DFT results

r2SCAN gives tetragonal In2 Pd1 Rh1 [#123] (P4/mmm atomic arrangement with 67% mixed pairs) a formation energy of -0.52 eV per atom.